NH<sub>3</sub>-promoted aqueous-phase hydrolysis of the Ge-Si linkage in the Ge(SiH<sub>3</sub>)<sub>3</sub>-SiH<sub>3</sub> cluster representing SiGe, microsolvated by 3 additional H2O, c(etchant) = 1 mol/L, direct path without an adduct
functional: r²SCAN-D4/SMD//B3LYP-D4
remark: this method missed its lab check; the change with temperature is unreliable; ωB97M-V's barriers for Ge and SiGe are far above those from measured etch rates
log10 of the per-bond transition state theory rate in s⁻¹ at 80 °C in 1 M etchant: -14.3

polar o-HfO<sub>2</sub> co-doped on the cation sublattice with Mg (6.25%) and Nb (12.5%), stress-free, single Hf<sub>26</sub>Nb<sub>4</sub>Mg<sub>2</sub>O<sub>64</sub> special quasirandom structure, collective polarization reversal through the nonpolar tetragonal intermediate
functional: LDA
remark: the same calculation in r2SCAN+rVV10 missed its lab check; the tetragonal structure is distorted; real films switch at far lower fields
intrinsic coercive field from the maximum slope of the switching path, forward: 14.0 MV/cm
E<sub>c</sub>,int from the path's maximum slope, backward direction: 15.4 MV/cm

zincblende InP, nitrogen–magnesium complex (N<sub>P</sub>–Mg<sub>In</sub>), charge -1, atom: Mg with 1 N at 2.10 Å and 3 P at 2.57 Å, part of the defect
functional: r²SCAN ΔSCF
remark: such values missed their lab check, which had only other elements; one k-point can split like atoms by about 0.3 eV; the frozen core may make Mg's shifts 10 to 20% too large
Mg 2p core-level shift with respect to Mg_In in the -1 charge state: 0.33 eV
initial-state contribution to the Mg 2p core-level shift relative to substitutional Mg on the In site in charge state -1: 0.20 eV
final-state contribution to the Mg 2p core-level shift relative to Mg on the In site in charge state -1: 0.13 eV

rutile TiO2 (space group P42/mnm), Co on Ti's site, charge -1, spin 2, about D2h symmetry, nucleus: Ti with 6 O at 1.94 to 1.99 Å, 3.55 Å from the atom with the most spin, mean of 4 alike
functional: r²SCAN on HSE06 geometries
remark: not checked against measurements; the ground state is unsure
C<sub>Q</sub>(⁴⁷Ti): -18.7 MHz

hydroxylated wurtzite ZnO(0001), with 5.6 bridging OH per nm², Sn atom (in C5H14NOSn; bonded to O, C and N, and to 2 O of the surface) of the adsorbed product of the step O-Sn(iPr)(NMe2)2* + H2O → O-Sn(iPr)(NMe2)(OH)* + HNMe2 (earlier: Sn(iPr)(NMe2)3 binds at O-H and loses NMe2 as HNMe2), coverage 0.92 per nm²
functional: r²SCAN ΔSCF on r²SCAN+rVV10 geometries
remark: not checked against measurements; the slab has an unscreened polarization field; the product may have lower forms
core-level Sn 3d5/2 binding-energy shift (relative to Sn bonded to 3 N and C in gaseous Sn(iPr)(NMe2)3): -2.00 eV
initial-state part of the Sn 3d5/2 shift (relative to Sn bonded to 3 N and C in gaseous Sn(iPr)(NMe2)3): -1.10 eV
final-state (screening) part of the Sn 3d5/2 shift (relative to Sn bonded to 3 N and C in gaseous Sn(iPr)(NMe2)3): -0.90 eV

interstitial Tl in amorphous Al<sub>2</sub>O<sub>3</sub>, in charge state +3, E<sub>F</sub> = (E<sub>VBM</sub> + E<sub>CBM</sub>)/2, averaged over the most favourable site per cell
functional: DD-PBE0 on r²SCAN geometries
remark: not checked against measurements; a learned potential made the glass
insertion energy relative to an isolated Tl atom: 1.82 eV

oxygen-vacancy–hydrogen complex near the interface of an amorphous HfO<sub>2</sub> film on amorphous Al<sub>2</sub>O<sub>3</sub>, in the amorphous Al<sub>2</sub>O<sub>3</sub>, 0.1 Å away from interface 1
functional: r2SCAN
remark: one site in one model; the glass itself may hold the carrier; the same calculation in HSE06 missed its lab check
(+1/-1) charge transition level above the a-HfO<sub>2</sub> VBM: 3.88 eV

β-Si<sub>3</sub>N<sub>4</sub>(0001) with a mixed termination of 6.0 NH<sub>2</sub> nm⁻² and 6.0 NH nm⁻², etch step (*N)2(*NH)Si(OCH3) + H2O(g) → (*N)2(*NH)Si(OH) + CH3OH(g) (H2O replacing OCH3), 1.50 nm² surface cell
functional: r²SCAN+rVV10
barrier ZPE correction (referenced to the adsorbed initial state): -0.07 eV
ZPE correction to the transition-state energy relative to the separated reactants: 0.02 eV
zero-point energy correction to the adsorption energy prior to reaction: 0.09 eV
zero-point vibrational energy (ZPVE) correction to the reaction energy, with reactants and products at infinite separation: 0.06 eV